Calculated properties

tetragonal Li2HgSnTe4 (I-4), share: 13 by PBE0 with 13% exact exchange → band gap by PBE0 with 13% exact exchange 1.71 eV